We ran r2SCAN+rVV10 on K3NaSe8Sn3 (P4/nbm) (remark: without LO-TO splitting) and found that its maximum zone-center phonon frequency (no LO-TO splitting) is 267 cm-1. We ran r2SCAN on AlNi2V (Fm-3m) (remark: without LO-TO splitting) and found that its maximum zone-center phonon frequency (no LO-TO splitting) is 340 cm-1. When ClEuO3Se (Pnma) is calculated with r2SCAN, the net magnetic moment μ is 0.00 Bohr magnetons per atom. We ran HSE06 on AsBO3 (P2_1/c) and found that its electronic contribution to the dielectric constant is 3.07, its RI is 1.75, its double refraction is 0.090, its normal-incidence reflectivity from ε_∞ is 0.075 and its high-frequency polarizability α_∞ is 6.09 Å³ per formula unit. We ran r2SCAN + spin-orbit coupling on negative charge carriers (e⁻) in BaO5Zr2 (C2/m) and found that its Seebeck coefficient S at T = 600 K and doping concentration 1e+18 cm⁻³ is -616 uV/K, its Seebeck coefficient S at T = 600 K and doping concentration 1e+19 cm⁻³ is -418 uV/K, its Seebeck coefficient S at T = 600 K and doping concentration 1e+20 cm⁻³ is -225 uV/K and its Seebeck coefficient S at T = 600 K and doping concentration 1e+21 cm⁻³ is -67 uV/K. When samarium oxybromide (P4/nmm) is calculated with r2SCAN+rVV10 (remark: without LO-TO splitting), the maximum zone-center phonon frequency (no LO-TO splitting) is 516 cm-1. When AsCa2MgP (Cmc2_1) is calculated with r2SCAN + spin-orbit coupling, the intrinsic carrier concentration at 900 K is 3.2e+15 per cm³. When negative charge carriers (e⁻) in silver(III) oxide (Fdd2) is calculated with r2SCAN + spin-orbit coupling (remark: The undoped crystal's own electrons and holes change the coefficient by 10 μV/K or more up to 10¹⁸ per cm³ at 600 K and up to 10¹⁹ at 900 K, and the second set's often at heavier doping and lower temperature too. Those values hang on the gap, and on giving electrons and holes the same relaxation time. r2SCAN usually makes a gap too narrow. HSE06 gives these bands a gap of 1.71 eV), the max. power factor/τ (T = 300 K) is 13 ×10¹⁰ W/(m K² s), the max. power factor/τ (T = 600 K) is 28 ×10¹⁰ W/(m K² s) and the max. power factor/τ (T = 900 K) is 40 ×10¹⁰ W/(m K² s).